First-principles data

formula & symmetry & method & formation energy from the elements [eV/atom] \\
\hline
TiTa$_{2}$AgZnSn$_{2}$Ge & Cm & DFT-r2SCAN & -0.16 \\
Ta5B3 & P2/m & DFT-r2SCAN & -0.64 \\
LaNiInRuO$_{6}$ & P$\bar{1}$ & r2SCAN+U & -2.06 \\
W$_{19}$MoSi$_{4}$ & Pmmm & DFT-r2SCAN & 0.05 \\
CaMnFe$_{4}$O$_{8}$ & F$\bar{4}$3m & r2SCAN+U & -1.96 \\
TlAgCd2O4 & P4/mmm & DFT-r2SCAN & -0.82 \\
InSiS & P$\bar{3}$m1 & r2SCAN+rVV10 & -0.46 \\
AlNb$_{2}$O$_{6}$ & P4$_{2}$/mnm & DFT-r2SCAN & -2.96 \\